formula & functional & result \\
\hline
SnS containing 10^18.8 Tl atoms/cm³, grown at 350 °C and anion richness 1 (0 = anion-poor, 1 = anion-rich) & HSE (33% exact exchange) defect energies in mass action & log10 of the holes per cm³ 18.82; log10 of the compensating charge per cm³ 13.67; log10 of the solubility per cm³ 19.17; supersaturation -0.0918 eV \\
4H-SiC crystal grown at 1800 °C (anion share 1) with Al incorporated at 10^18.9 cm⁻³ & VASP (PBEsol) & log10 of the holes per cm³ 18.16; supersaturation -1.02 eV \\
GaSe containing 10^17.45 Be atoms/cm³, grown at 750 °C and anion richness 1 (0 = anion-poor, 1 = anion-rich) & our DFT code (r²SCAN) & log10 of the holes per cm³ 16.70; acceptor level 0.178 eV; log10 of the solubility per cm³ 17.78; supersaturation -0.117 eV \\
GaP containing 10^17 Zn atoms/cm³, grown at 900 °C and anion richness 0 (0 = anion-poor, 1 = anion-rich) & VASP (PBEsol) & log10 of the holes per cm³ 16.98; acceptor level 0.0404 eV; log10 of the solubility per cm³ 19.67; supersaturation -0.958 eV \\
AlAs with an InAs content of 20%, doped with 10^19 Cd atoms/cm³ and 10^18.7 Te atoms/cm³, after growth at 900 °C with anion share 0.73 & VASP (PBEsol with hybrid band edges) & log10 of the holes per cm³ 17.77; log10 of the solubility per cm³ 19.01; supersaturation -0.00321 eV \\
beryllium-doped GaAs with a dopant concentration of 10^15.4 cm⁻³, annealed at 450 °C after growth at 625 °C, an anion share of 0.5 and a hydrogen partial pressure of 10^−1 bar & VASP (PBEsol with hybrid band edges) & log10 of the holes per cm³ 15.40; log10 of the compensating charge per cm³ 12.21; supersaturation -1.43 eV \\
as-grown Ge:Ga (Ga concentration 10^18.3 cm⁻³, growth at 575 °C) & our DFT code (r²SCAN) & log10 of the holes per cm³ 18.43; supersaturation -0.883 eV \\
Be-doped (10^17.5 cm⁻³) GaSe alloyed with 25% GaS and grown at 900 °C with an anion share of 1 & our DFT code (r²SCAN) & log10 of the holes per cm³ 16.13; log10 of the solubility per cm³ 18.09; supersaturation -0.186 eV \\
as-grown Si:B (B concentration 10^19.4 cm⁻³, growth at 1000 °C) & VASP (PBEsol with hybrid band edges) & log10 of the holes per cm³ 19.40; log10 of the solubility per cm³ 19.59; supersaturation -0.0885 eV \\
SiGe grown at 850 °C with 10% Ge and Be doping of 10^20.2 cm⁻³ & HSE (25% exact exchange in Si, 33% in Ge) defect energies with mass action & log10 of the holes per cm³ 17.88; log10 of the compensating charge per cm³ 14.47; supersaturation 0.678 eV \\
WS2 containing 10^20.7 Nb atoms/cm³, grown at 900 °C and anion richness 0.6 (0 = anion-poor, 1 = anion-rich) & VASP (PBEsol with hybrid band edges) & log10 of the holes per cm³ 20.70; supersaturation 0.332 eV \\
Cu2O containing 10^15 N atoms/cm³, grown at 780 °C and anion richness 0 (0 = anion-poor, 1 = anion-rich) & VASP (PBEsol with hybrid band edges) & log10 of the holes per cm³ 16.59; log10 of the compensating charge per cm³ 18.36 \\
P-doped (10^17.62 cm⁻³) ZnTe alloyed with 11% ZnSe and grown at 1000 °C with an anion share of 0.31 & HSE (33% exact exchange) defect energies with mass action & log10 of the holes per cm³ 17.38; log10 of the solubility per cm³ 19.42; supersaturation -0.881 eV \\
zinc-doped GaAs with a dopant concentration of 10^20.21 cm⁻³, annealed at 475 °C after growth at 1000 °C, an anion share of 0.77 and a hydrogen partial pressure of 10^−1 bar & VASP (PBEsol with hybrid band edges) & log10 of the holes per cm³ 20.16; acceptor level 0.0223 eV; log10 of the compensating charge per cm³ 19.15; supersaturation -0.112 eV \\
BAs with 50% BP, doped with 10^17.5 cm⁻³ Si, grown at 900 °C with anion share 0 & our DFT code (r²SCAN) & log10 of the holes per cm³ 17.40; acceptor level 0.0608 eV; supersaturation -0.575 eV \\
ZnTe, doped with 10^19.87 cm⁻³ P and 10^19.5 cm⁻³ S, grown at 1000 °C with anion share 0.32 & our DFT code (r²SCAN) & log10 of the holes per cm³ 19.87; log10 of the compensating charge per cm³ 14.9; log10 of the solubility per cm³ 20.34; supersaturation -0.272 eV \\